Relaxed structures from a DFT study of these cases:
- an O vacancy with added H near the interface of amorphous Hf0.5Zr0.5O2 on amorphous SiO2
- an O vacancy near the interface of amorphous Hf0.5Zr0.5O2 on amorphous SiO2

They can include metastable forms and reference structures, such as a clean host or a free molecule. Learned potentials proposed many of the starting structures, and made any amorphous part.

A periodic cell (HHf20O149Si35Zr20, charge +2, net moment 1 μB), relaxed in r2SCAN:
225
Lattice="11 0 0 0 11 0 0 0 24.4819" pbc="T T T"
Si 7.955 2.397 0.145
O 6.991 3.711 0.058
Hf 7.963 7.375 0.069
Zr 3.211 10.759 0.235
O 0.67 8.667 0.43
O 1.122 3.303 0.557
O 7 1.28 0.924
Hf 4.257 7.592 0.923
O 9.267 2.825 1.042
Zr 10.572 4.708 1.133
O 6.176 8.011 1.203
Hf 10.73 10.277 1.219
O 1.508 0.262 1.308
O 8.641 5.896 1.449
O 9.001 8.743 1.356
Zr 7.248 10.11 1.463
O 3.936 0.867 1.866
O 9.064 0.189 1.99
Zr 2.21 2.152 2.039
O 3.301 9.233 1.961
O 0.598 5.96 2.33
O 4.203 3.343 2.448
O 3.391 6.707 2.533
Hf 5.668 1.937 2.631
O 0.195 9.114 2.945
O 5.811 10.798 2.92
O 0.229 1.744 3.002
O 7.361 3.026 2.951
Hf 9.253 1.966 3.068
Hf 7.815 5.007 3.117
O 9.768 4.205 3.205
Hf 1.658 7.69 3.308
O 7.531 9.152 3.294
O 1.77 3.668 3.44
Zr 9.329 8.268 3.39
Zr 3.69 10.481 3.533
Zr 3.865 4.987 3.634
O 5.884 5.485 3.603
O 2.563 1.076 3.938
O 8.281 6.646 4.292
O 8.196 0.663 4.356
Zr 0.34 5.057 4.373
O 10.905 7.16 4.493
O 5.409 1.672 4.609
O 2.682 8.819 4.638
O 2.164 6.034 4.702
Zr 6.701 10.152 4.847
Hf 1.126 2.096 4.947
O 9.975 2.466 5.216
O 9.216 9.09 5.325
O 4.683 10.197 5.271
O 3.926 3.907 5.403
O 7.522 4.407 5.398
O 0.269 0.276 5.52
O 6.171 8.221 5.508
Zr 6.503 6.242 5.623
O 4.442 6.369 5.657
O 1.269 3.898 5.905
Zr 9.221 0.467 6.078
O 10.134 5.336 6.054
Hf 4.179 8.405 6.225
Hf 4.528 2.166 6.286
Zr 9.791 7.365 6.305
O 2.491 1.591 6.578
Zr 8.941 3.737 6.568
Hf 2.789 5.203 6.639
O 7.328 10.721 6.721
Zr 0.945 10.203 7.02
O 8.009 6.685 7.103
O 0.475 8.182 7.123
O 8.458 1.895 7.267
O 2.793 9.537 7.484
O 4.873 0.59 7.618
O 5.98 2.876 7.583
O 9.96 10.415 7.732
O 3.384 6.907 7.77
O 3.467 3.758 8.035
O 1.228 5.687 7.969
O 5.143 8.788 7.995
Zr 6.824 0.977 8.292
O 5.822 5.74 8.279
O 0.248 3.062 8.401
Zr 2.014 2.208 8.472
O 1.101 0.389 8.617
O 8.944 4.324 8.552
Hf 1.708 7.632 8.715
Hf 7.823 6.044 9.062
Hf 4.083 10.346 9.063
Hf 5.233 3.911 9.238
Zr 10.967 4.765 9.33
O 9.828 6.679 9.251
Hf 4.92 7.354 9.376
O 3.402 1.314 9.643
O 6.127 10.478 9.65
O 8.504 1.118 9.73
Zr 10.283 10.87 9.727
O 6.949 7.663 9.794
O 3.228 8.509 9.798
O 0.466 9.036 9.752
O 6.032 2.207 10.139
O 6.96 4.578 10.269
O 1.136 6.519 10.374
O 4.064 5.633 10.561
Hf 8.115 2.904 10.666
O 1.495 4.012 10.778
O 9.162 9.373 10.775
Zr 10.42 7.715 10.921
O 0.098 1.132 10.987
O 9.903 3.799 11.029
Zr 7.128 9.393 11.04
O 5.173 8.333 11.338
O 4.03 10.645 11.35
H 4.61 5.644 11.367
Hf 4.281 1.706 11.493
O 8.842 6.611 11.711
Hf 0.374 2.751 12.012
Hf 2.017 5.611 12.024
Si 4.237 9.304 12.247
O 7.284 10.873 12.302
O 2.532 2.092 12.469
O 7.995 2.383 12.522
O 0.588 7.037 12.666
O 2.874 8.711 12.899
O 5.518 1.693 13.002
O 7.224 8.13 13.004
Si 7.059 1.217 13.172
Si 8.335 6.932 13.195
O 3.473 5.989 13.316
O 0.961 4.44 13.395
O 5.179 9.659 13.546
O 0.415 1.895 13.826
Si 1.964 1.5 13.924
O 7.733 5.712 14.047
O 9.515 7.685 14.027
O 2.175 10.922 13.954
Si 0.09 7.407 14.199
Si 6.218 8.632 14.24
Si 2.279 9.372 14.281
O 5.461 7.274 14.642
O 0.828 8.76 14.613
O 7.466 0.935 14.706
O 9.666 4.169 14.744
Si 4.373 6.053 14.661
O 5.06 4.59 14.81
Si 0.235 4.579 14.896
O 2.825 2.195 15.069
O 0.395 6.18 15.179
Si 8.312 4.861 15.32
O 7.186 9.364 15.3
O 3.235 9.12 15.539
Si 7.776 10.818 15.817
O 7.219 3.828 15.918
Si 5.607 3.823 16.146
O 3.564 6.294 16.051
O 0.795 3.837 16.192
O 9.346 10.878 16.239
O 5.046 2.316 16.354
Si 3.497 1.879 16.508
O 8.719 5.9 16.495
O 3.233 0.351 16.896
O 0.442 1.308 17.002
Si 3.455 9.773 17.003
O 7.021 0.138 17.199
Si 1.044 2.782 17.404
O 5.012 4.616 17.444
O 4.969 9.592 17.447
Si 10.087 0.56 17.523
Si 4.29 6.075 17.497
O 2.648 2.728 17.597
O 5.539 7.067 17.735
Si 8.962 5.773 18.092
O 2.519 9.004 18.058
Si 6.229 10.188 18.217
O 9.231 1.704 18.309
O 8.959 4.227 18.498
O 10.304 6.554 18.52
O 3.198 6.436 18.632
O 7.072 8.9 18.722
O 10.351 10.434 18.658
O 0.338 3.216 18.793
O 7.782 6.405 18.944
Si 6.545 7.387 18.954
Si 9.759 3.001 19.132
Si 2.646 7.867 19.21
O 5.874 0.082 19.508
O 1.215 7.653 19.847
Si 10.684 7.219 19.945
Si 9.828 10.147 20.171
O 9.831 8.543 20.34
O 5.871 7.122 20.394
O 3.631 8.423 20.386
O 8.346 10.717 20.475
Si 6.906 0.412 20.703
O 9.52 2.876 20.734
O 7.072 2.004 20.835
O 10.457 6.133 21.141
O 10.832 10.898 21.213
Si 4.637 7.561 21.323
Si 8.198 2.807 21.669
O 3.801 6.297 21.881
O 7.638 4.274 22.036
O 6.22 10.889 22.066
O 5.282 8.455 22.527
O 0.99 7.508 22.63
Si 0.351 0.33 22.67
O 0.915 1.869 22.684
Si 10.613 6.587 22.693
O 5.085 4.218 22.822
O 2.487 4.123 22.894
Si 3.768 5.141 23.026
O 1.655 10.282 23.014
O 8.43 2.04 23.107
Si 6.041 9.739 23.147
Si 6.593 4.619 23.23
O 9.357 7.442 23.192
Si 1.864 2.814 23.613
O 6.716 6.155 23.631
Si 1.529 8.67 23.573
O 10.743 5.378 23.78
O 10.353 0.025 23.877
O 7.441 9.37 23.889
O 3.099 8.622 23.999
O 2.986 1.819 24.259
O 5.197 10.312 24.43
O 3.834 5.904 24.451

A periodic cell (HHf20O149Si35Zr20, charge +1), relaxed in r2SCAN:
225
Lattice="11 0 0 0 11 0 0 0 24.4819" pbc="T T T"
O 6.991 3.706 0.056
Hf 7.961 7.371 0.072
Si 7.951 2.387 0.151
Zr 3.202 10.754 0.255
O 0.669 8.656 0.422
O 1.12 3.295 0.56
O 6.989 1.269 0.913
Hf 4.252 7.596 0.925
O 9.267 2.812 1.04
Zr 10.562 4.705 1.129
O 6.175 8.005 1.202
Hf 10.718 10.259 1.214
O 1.482 0.262 1.3
O 8.635 5.857 1.399
O 8.994 8.726 1.362
Zr 7.247 10.11 1.47
O 3.91 0.859 1.883
O 9.062 0.188 1.979
O 3.304 9.245 1.952
Zr 2.186 2.144 2.069
O 0.566 5.97 2.324
O 4.187 3.329 2.429
O 3.369 6.711 2.512
Hf 5.652 1.93 2.643
O 7.355 3 2.941
O 0.189 9.112 2.942
O 5.799 10.793 2.917
O 0.235 1.729 3.033
Hf 9.263 1.959 3.083
Hf 7.794 4.987 3.078
O 9.757 4.195 3.191
Hf 1.652 7.687 3.313
O 7.537 9.176 3.297
O 1.756 3.675 3.43
Zr 9.322 8.27 3.417
Zr 3.848 4.975 3.611
O 5.868 5.468 3.553
Zr 3.68 10.479 3.56
O 2.563 1.081 3.977
O 8.25 6.637 4.216
O 8.214 0.657 4.361
Zr 0.316 5.06 4.372
O 10.899 7.17 4.515
O 5.396 1.665 4.61
O 2.712 8.807 4.612
O 2.152 6.041 4.672
Zr 6.687 10.172 4.851
Hf 1.138 2.1 5.014
O 9.984 2.477 5.22
O 3.903 3.894 5.348
O 9.196 9.07 5.342
O 4.67 10.218 5.301
O 7.515 4.409 5.362
O 6.155 8.23 5.46
O 0.278 0.281 5.569
Zr 6.511 6.253 5.58
O 4.449 6.36 5.627
O 1.251 3.934 5.886
O 10.108 5.351 6.05
Zr 9.227 0.441 6.099
Hf 4.184 8.395 6.232
Hf 4.497 2.168 6.303
Zr 9.836 7.394 6.36
Zr 8.925 3.737 6.549
Hf 2.783 5.217 6.608
O 2.479 1.626 6.662
O 7.312 10.726 6.711
O 7.999 6.696 7.068
O 0.504 8.25 7.121
Zr 0.969 10.319 7.145
O 8.47 1.89 7.261
O 2.8 9.545 7.524
O 5.989 2.876 7.556
O 4.863 0.622 7.671
O 3.386 6.913 7.733
O 9.916 10.376 7.75
O 3.519 3.787 7.927
O 1.221 5.729 7.939
O 5.177 8.73 7.978
Zr 6.831 0.988 8.293
O 5.817 5.748 8.267
O 0.327 3.126 8.395
O 8.945 4.327 8.531
O 0.938 0.566 8.648
Zr 2.139 2.326 8.664
Hf 1.729 7.659 8.689
Hf 7.802 6.026 9.017
Hf 4.151 10.28 9.097
Hf 5.218 3.861 9.235
O 9.811 6.717 9.201
Zr 10.96 4.779 9.314
Hf 4.94 7.308 9.38
O 6.22 10.428 9.604
O 3.195 0.97 9.709
O 8.511 1.155 9.73
O 0.488 9.073 9.733
Zr 10.256 10.917 9.749
O 6.966 7.631 9.808
O 3.262 8.469 9.809
O 6.026 2.16 10.102
O 6.938 4.569 10.269
O 1.143 6.53 10.347
O 4.021 5.655 10.591
Hf 8.091 2.912 10.69
O 1.447 4.02 10.776
O 9.168 9.373 10.792
Zr 10.433 7.731 10.876
O 9.87 3.809 11.03
Zr 7.139 9.372 11.044
O 0.023 1.122 11.1
Hf 4.21 1.701 11.404
H 4.595 5.645 11.376
O 5.21 8.265 11.375
O 4.198 10.594 11.359
O 8.891 6.616 11.721
Hf 0.334 2.775 12.043
Hf 2.039 5.621 11.987
Si 4.298 9.271 12.27
O 7.245 10.873 12.294
O 2.491 2.089 12.45
O 7.953 2.383 12.542
O 0.609 7.049 12.647
O 5.457 1.729 12.941
O 2.9 8.732 12.895
O 7.263 8.12 13.033
Si 6.979 1.22 13.151
Si 8.374 6.923 13.199
O 3.474 6.001 13.324
O 0.982 4.454 13.393
O 5.205 9.62 13.595
Si 1.961 1.515 13.918
O 0.415 1.934 13.872
O 7.758 5.694 14.035
O 2.167 10.936 13.966
O 9.541 7.661 14.059
Si 0.122 7.403 14.183
Si 6.255 8.601 14.269
Si 2.292 9.385 14.27
O 0.846 8.763 14.602
O 7.368 0.921 14.696
Si 4.381 6.044 14.659
O 5.498 7.24 14.671
O 9.695 4.172 14.755
O 5.061 4.576 14.811
Si 0.268 4.587 14.894
O 2.843 2.202 15.06
O 0.434 6.186 15.176
Si 8.33 4.854 15.314
O 7.21 9.345 15.335
O 3.24 9.122 15.536
Si 7.753 10.831 15.808
O 7.233 3.823 15.915
Si 5.62 3.818 16.143
O 3.573 6.287 16.053
O 0.817 3.856 16.204
O 9.329 10.935 16.21
O 5.055 2.314 16.364
Si 3.503 1.879 16.499
O 8.723 5.897 16.492
O 3.235 0.353 16.894
O 0.44 1.322 17.004
Si 3.458 9.774 16.996
O 7.026 0.141 17.21
Si 1.053 2.79 17.405
O 5.035 4.618 17.443
O 4.971 9.598 17.449
Si 10.075 0.583 17.507
Si 4.301 6.071 17.494
O 2.658 2.724 17.597
O 5.542 7.074 17.74
Si 8.97 5.783 18.087
O 2.527 9.001 18.056
Si 6.228 10.194 18.224
O 9.23 1.724 18.311
O 8.972 4.243 18.511
O 10.31 6.57 18.511
O 3.205 6.429 18.629
O 10.329 10.445 18.636
O 7.064 8.906 18.741
O 0.349 3.221 18.799
O 7.792 6.418 18.94
Si 6.545 7.389 18.96
Si 9.77 3.013 19.139
Si 2.655 7.862 19.204
O 5.871 0.09 19.513
O 1.225 7.648 19.843
Si 10.691 7.227 19.94
Si 9.83 10.16 20.158
O 9.843 8.556 20.329
O 5.873 7.104 20.397
O 3.642 8.415 20.38
O 8.347 10.722 20.473
Si 6.907 0.415 20.707
O 9.526 2.88 20.74
O 7.078 2.008 20.834
O 10.453 6.139 21.131
O 10.839 10.912 21.195
Si 4.641 7.553 21.325
Si 8.203 2.807 21.674
O 3.8 6.29 21.881
O 7.641 4.274 22.037
O 6.224 10.891 22.068
O 5.287 8.457 22.517
O 0.985 7.507 22.619
Si 0.35 0.323 22.665
O 0.911 1.863 22.69
Si 10.61 6.583 22.69
O 5.088 4.214 22.817
O 2.491 4.112 22.9
Si 3.769 5.134 23.03
O 1.652 10.274 23.003
O 8.428 2.037 23.107
Si 6.594 4.617 23.232
O 9.352 7.435 23.186
Si 6.039 9.74 23.151
Si 1.865 2.802 23.624
O 6.71 6.156 23.623
Si 1.528 8.665 23.567
O 10.749 5.369 23.765
O 10.343 0.001 23.859
O 7.439 9.369 23.888
O 3.097 8.614 23.991
O 2.988 1.805 24.255
O 3.84 5.902 24.449
O 5.187 10.308 24.425

A periodic cell (HHf20O149Si35Zr20, charge +3), relaxed in r2SCAN:
225
Lattice="11 0 0 0 11 0 0 0 24.4819" pbc="T T T"
Si 7.952 2.341 0.14
O 6.982 3.655 0.084
Hf 7.986 7.334 0.052
Zr 3.221 10.741 0.184
O 0.656 8.651 0.414
O 1.137 3.259 0.518
Hf 4.291 7.598 0.83
O 7 1.221 0.924
O 9.279 2.761 1.021
Zr 10.592 4.657 1.08
O 6.212 7.995 1.215
Hf 10.745 10.274 1.212
O 1.535 0.234 1.275
O 8.678 5.788 1.343
O 8.997 8.678 1.382
Zr 7.238 10.044 1.464
O 3.955 0.837 1.827
O 3.305 9.207 1.916
O 9.056 0.128 2.006
Zr 2.224 2.117 1.997
O 0.583 5.962 2.291
O 4.219 3.315 2.393
O 3.416 6.683 2.427
Hf 5.681 1.906 2.593
O 7.382 2.975 2.934
O 0.222 9.112 2.928
O 5.812 10.764 2.929
O 0.231 1.643 2.974
Hf 7.853 4.962 3.013
Hf 9.262 1.907 3.052
O 9.788 4.147 3.175
Hf 1.687 7.672 3.195
O 7.557 9.172 3.338
O 1.705 3.614 3.37
Zr 9.354 8.301 3.42
Zr 3.938 4.996 3.531
O 5.934 5.458 3.511
Zr 3.723 10.445 3.499
O 2.62 1.064 3.929
O 8.311 6.617 4.165
Zr 0.345 5.053 4.3
O 8.239 0.635 4.412
O 10.964 7.185 4.499
O 2.797 8.731 4.527
O 5.477 1.644 4.596
O 2.198 6.005 4.602
Hf 1.133 2.068 4.892
Zr 6.707 10.167 4.873
O 10.004 2.393 5.212
O 3.878 3.82 5.241
O 4.681 10.21 5.306
O 7.537 4.38 5.366
O 6.181 8.203 5.448
O 9.235 9.096 5.41
O 0.328 0.192 5.485
Zr 6.586 6.225 5.544
O 4.504 6.263 5.55
O 1.253 3.882 5.847
O 10.14 5.319 5.979
Zr 9.298 0.414 6.102
Hf 4.193 8.293 6.099
Hf 4.502 2.161 6.204
Zr 9.936 7.383 6.312
Zr 8.973 3.699 6.494
Hf 2.789 5.169 6.496
O 2.401 1.489 6.584
O 7.369 10.675 6.794
O 8.086 6.726 7.015
Zr 1.239 10.503 7.1
O 0.449 8.436 7.176
O 8.483 1.869 7.263
O 2.849 9.364 7.337
O 6.025 2.816 7.494
O 3.35 6.863 7.635
O 4.713 0.732 7.803
O 3.565 3.715 7.756
O 1.19 5.723 7.905
O 5.146 8.697 7.946
O 10.414 10.931 7.917
O 5.902 5.695 8.114
Zr 6.841 0.961 8.309
O 9.09 4.325 8.48
Zr 2.295 2.248 8.591
O 0.538 3.02 8.557
Hf 1.672 7.642 8.633
O 2.164 0.257 8.902
Hf 7.851 6.035 8.928
Hf 4.053 10.169 8.924
Hf 5.297 3.838 9.125
O 9.829 6.705 9.22
Zr 0.027 4.783 9.329
Hf 4.913 7.225 9.301
O 6.122 10.427 9.599
O 8.528 1.096 9.74
O 3.204 8.381 9.736
O 6.93 7.573 9.79
O 0.444 9.1 9.816
Zr 10.261 10.866 9.91
O 3.699 2.689 10.039
O 7.025 4.539 10.119
H 3.223 5.009 10.092
O 4.104 5.417 10.14
O 6.133 2.186 10.155
O 1.104 6.564 10.391
Hf 8.172 2.906 10.626
O 9.089 9.379 10.813
O 0.259 1.174 10.921
O 1.563 4.185 10.927
Zr 10.369 7.72 10.898
O 9.975 3.795 10.992
Zr 7.046 9.35 11.024
O 3.931 10.658 11.225
O 5.09 8.33 11.256
Hf 4.37 1.6 11.574
O 8.839 6.655 11.789
Hf 0.458 2.8 12.004
Hf 1.839 5.756 12.23
Si 4.128 9.284 12.151
O 7.137 10.919 12.229
O 2.606 2.061 12.494
O 8.085 2.368 12.477
O 0.417 7.128 12.735
O 2.765 8.714 12.832
O 7.129 8.144 12.986
Si 7.093 1.263 13.141
O 5.579 1.868 13.051
Si 8.261 6.971 13.246
O 3.356 6.048 13.41
O 5.066 9.672 13.444
O 0.842 4.475 13.47
O 0.423 1.884 13.769
Si 1.968 1.489 13.93
O 2.189 10.915 13.935
O 7.66 5.735 14.076
O 9.372 7.754 14.153
Si 6.11 8.674 14.202
Si 10.946 7.487 14.29
Si 2.229 9.365 14.267
O 5.373 7.323 14.644
O 0.76 8.816 14.639
O 7.52 0.955 14.654
Si 4.307 6.089 14.724
O 9.582 4.187 14.824
O 4.985 4.622 14.851
Si 0.134 4.623 14.982
O 2.768 2.198 15.1
O 0.296 6.234 15.225
O 7.076 9.427 15.239
Si 8.218 4.889 15.364
O 3.193 9.09 15.512
Si 7.737 10.838 15.788
O 7.14 3.835 15.94
O 3.53 6.328 16.128
Si 5.532 3.828 16.175
O 0.75 3.865 16.236
O 9.298 10.838 16.238
O 4.987 2.314 16.363
Si 3.447 1.861 16.534
O 8.615 5.931 16.536
O 3.201 0.32 16.875
O 0.381 1.308 16.976
Si 3.436 9.743 16.982
O 6.953 0.186 17.145
Si 0.988 2.768 17.421
O 4.961 9.561 17.387
Si 10.038 0.544 17.513
O 4.945 4.595 17.488
O 2.59 2.693 17.625
Si 4.277 6.076 17.559
O 5.562 7.032 17.747
Si 8.925 5.771 18.12
O 2.529 8.988 18.067
Si 6.21 10.189 18.159
O 9.167 1.688 18.283
O 8.909 4.217 18.493
O 10.295 6.529 18.5
O 7.104 8.916 18.616
O 3.218 6.452 18.715
O 10.318 10.43 18.653
O 0.277 3.183 18.81
Si 6.567 7.423 18.946
O 7.793 6.424 19.022
Si 9.693 2.976 19.124
Si 2.634 7.885 19.253
O 5.838 0.042 19.473
O 1.181 7.678 19.835
Si 10.662 7.208 19.924
Si 9.785 10.124 20.159
O 9.787 8.519 20.318
O 5.882 7.26 20.391
O 3.581 8.445 20.461
O 8.301 10.691 20.461
Si 6.852 0.363 20.687
O 9.449 2.829 20.72
O 6.996 1.955 20.857
O 10.459 6.108 21.111
O 10.781 10.872 21.21
Si 4.625 7.56 21.336
Si 8.14 2.756 21.668
O 3.838 6.233 21.813
O 6.158 10.789 22.028
O 7.611 4.229 22.058
O 0.9 1.847 22.648
O 0.991 7.48 22.613
O 5.265 8.361 22.618
Si 0.323 0.315 22.652
Si 10.626 6.545 22.662
O 2.481 4.096 22.85
O 5.074 4.166 22.851
Si 3.764 5.109 22.985
O 1.623 10.266 22.987
O 8.393 1.98 23.097
O 9.368 7.391 23.174
Si 6.048 9.677 23.153
Si 6.578 4.572 23.262
Si 1.505 8.659 23.548
Si 1.869 2.782 23.564
O 10.775 5.326 23.736
O 6.702 6.107 23.672
O 10.343 0.027 23.882
O 7.465 9.335 23.872
O 3.078 8.628 23.958
O 2.996 1.786 24.203
O 3.813 5.911 24.388
O 5.214 10.242 24.45

A periodic cell (HHf20O149Si35Zr20, charge +2, net moment 1 μB), relaxed in r2SCAN:
225
Lattice="11 0 0 0 11 0 0 0 24.4819" pbc="T T T"
O 7 3.658 0.097
Hf 7.995 7.342 0.067
Si 7.963 2.333 0.17
Zr 3.224 10.711 0.253
O 0.692 8.613 0.447
O 1.14 3.254 0.545
O 7.007 1.211 0.939
Hf 4.288 7.566 0.9
O 9.282 2.762 1.055
Zr 10.593 4.656 1.111
O 6.211 7.983 1.237
Hf 10.74 10.222 1.235
O 1.508 0.218 1.322
O 8.673 5.759 1.306
O 9.002 8.663 1.416
Zr 7.254 10.05 1.502
O 3.941 0.815 1.884
O 3.337 9.21 1.942
O 9.079 0.132 2.026
Zr 2.216 2.11 2.049
O 0.537 5.975 2.34
O 4.199 3.278 2.417
O 3.373 6.664 2.466
Hf 5.664 1.885 2.665
O 0.243 1.694 3.035
O 7.373 2.939 2.956
Hf 7.809 4.931 2.955
O 0.209 9.087 2.972
O 5.817 10.763 2.967
Hf 9.266 1.909 3.099
O 9.757 4.156 3.187
Hf 1.667 7.648 3.271
O 1.753 3.666 3.375
O 7.572 9.184 3.365
O 5.882 5.409 3.48
Zr 9.35 8.275 3.492
Zr 3.849 4.941 3.563
Zr 3.706 10.44 3.559
O 2.595 1.061 3.982
O 8.246 6.58 4.087
O 8.244 0.619 4.436
Zr 0.297 5.053 4.355
O 2.804 8.723 4.55
O 2.162 6.012 4.639
O 10.93 7.17 4.589
O 5.416 1.654 4.658
Zr 6.709 10.16 4.916
Hf 1.12 2.072 4.962
O 9.969 2.424 5.231
O 3.857 3.843 5.304
O 4.681 10.195 5.335
O 7.478 4.354 5.372
O 6.171 8.203 5.435
Zr 6.565 6.222 5.456
O 9.201 9.033 5.464
O 0.322 0.252 5.595
O 4.488 6.279 5.59
O 1.236 3.905 5.841
O 10.072 5.309 6.023
Zr 9.292 0.418 6.146
Hf 4.198 8.303 6.146
Hf 4.454 2.178 6.301
Zr 8.909 3.714 6.53
Zr 9.941 7.378 6.454
Hf 2.759 5.182 6.558
O 2.423 1.536 6.667
O 7.38 10.666 6.819
O 7.988 6.661 7.021
O 0.421 8.508 7.208
O 8.449 1.875 7.283
Zr 1.254 10.661 7.267
O 2.832 9.369 7.386
O 5.967 2.866 7.598
O 4.829 0.662 7.733
O 3.368 6.834 7.731
O 1.088 5.859 7.775
O 3.454 3.742 7.863
O 5.172 8.677 7.955
O 10.253 10.799 7.955
Zr 6.838 0.975 8.326
O 0.358 3.175 8.312
O 5.765 5.683 8.298
O 8.94 4.326 8.547
Hf 1.697 7.725 8.58
Zr 2.061 2.28 8.738
O 2.398 0.279 9.036
Hf 7.765 6.034 8.958
Hf 4.097 10.191 8.951
O 9.772 6.775 9.126
Hf 5.186 3.827 9.211
Zr 10.957 4.834 9.233
Hf 4.896 7.27 9.355
O 6.168 10.437 9.622
O 8.534 1.157 9.79
O 6.93 7.623 9.799
O 3.222 8.427 9.778
O 0.474 9.162 9.831
Zr 10.237 10.928 9.904
O 3.682 2.69 10.1
O 6.11 2.181 10.199
O 6.917 4.579 10.246
O 1.103 6.561 10.265
O 0.419 1.347 10.611
O 4.029 5.584 10.627
Hf 8.119 2.972 10.652
O 1.489 4.106 10.718
Zr 10.405 7.737 10.838
O 9.127 9.403 10.851
O 9.93 3.839 10.982
Zr 7.089 9.367 11.038
O 5.143 8.319 11.316
O 4.01 10.65 11.278
H 4.609 5.636 11.405
Hf 4.388 1.594 11.589
O 8.859 6.649 11.709
Hf 0.416 2.832 11.928
Hf 2.012 5.689 11.948
Si 4.199 9.292 12.197
O 7.164 10.937 12.247
O 2.607 2.063 12.473
O 8.099 2.389 12.505
O 0.556 7.07 12.605
O 2.844 8.715 12.862
O 7.206 8.154 13
O 5.595 1.883 13.086
Si 7.107 1.276 13.161
Si 8.33 6.96 13.185
O 0.967 4.438 13.333
O 3.411 6.027 13.315
O 5.137 9.678 13.494
O 0.389 1.836 13.665
Si 1.942 1.482 13.873
O 2.178 10.91 13.929
O 7.711 5.74 14.03
O 9.498 7.701 14.041
Si 0.075 7.416 14.152
Si 6.175 8.654 14.216
Si 2.273 9.363 14.267
Si 4.328 6.076 14.645
O 5.413 7.301 14.609
O 0.821 8.758 14.589
O 7.542 0.932 14.67
O 9.651 4.18 14.655
Si 0.221 4.584 14.832
O 5.023 4.614 14.77
O 2.723 2.189 15.067
O 0.399 6.178 15.112
Si 8.298 4.848 15.272
O 7.128 9.389 15.284
O 3.225 9.122 15.53
O 7.19 3.81 15.841
Si 7.761 10.822 15.808
O 3.543 6.305 16.049
O 0.743 3.826 16.136
Si 5.578 3.828 16.091
O 4.985 2.331 16.296
O 9.319 10.829 16.27
Si 3.441 1.886 16.486
O 8.733 5.834 16.48
O 3.198 0.355 16.883
O 0.398 1.309 16.979
Si 3.434 9.777 17
O 6.969 0.186 17.158
Si 0.993 2.79 17.366
O 5.02 4.623 17.404
O 4.947 9.614 17.449
Si 10.069 0.539 17.535
Si 4.297 6.081 17.48
O 2.598 2.742 17.574
O 5.544 7.082 17.692
Si 8.949 5.733 18.083
O 2.517 8.994 18.061
Si 6.219 10.218 18.194
O 9.201 1.677 18.317
O 8.876 4.2 18.535
O 10.309 6.481 18.514
O 3.223 6.434 18.634
O 0.283 3.235 18.749
O 7.086 8.928 18.653
O 10.37 10.429 18.673
O 7.787 6.438 18.899
Si 6.552 7.42 18.906
Si 9.72 2.983 19.136
Si 2.649 7.856 19.215
O 5.886 0.083 19.508
O 1.21 7.621 19.823
Si 10.684 7.175 19.929
Si 9.834 10.109 20.176
O 5.882 7.17 20.349
O 9.824 8.501 20.308
O 3.612 8.403 20.413
O 8.352 10.683 20.476
Si 6.916 0.383 20.714
O 9.524 2.841 20.743
O 7.08 1.974 20.863
O 10.472 6.096 21.133
O 10.834 10.839 21.234
Si 4.652 7.538 21.315
Si 8.212 2.77 21.695
O 3.854 6.237 21.848
O 7.669 4.239 22.081
O 6.227 10.836 22.065
O 5.306 8.402 22.54
O 1.006 7.478 22.621
Si 0.358 0.283 22.686
O 0.928 1.82 22.686
Si 10.641 6.543 22.686
O 5.115 4.166 22.837
O 2.52 4.069 22.884
Si 3.797 5.096 23.011
O 1.661 10.24 23.03
O 8.436 1.991 23.125
O 9.384 7.395 23.19
Si 6.063 9.695 23.159
Si 6.613 4.577 23.27
Si 1.889 2.763 23.608
Si 1.541 8.628 23.58
O 6.717 6.117 23.666
O 10.799 5.33 23.761
O 7.466 9.335 23.901
O 10.359 10.977 23.894
O 3.113 8.58 23.989
O 3.002 1.766 24.261
O 3.855 5.878 24.423
O 5.21 10.253 24.44
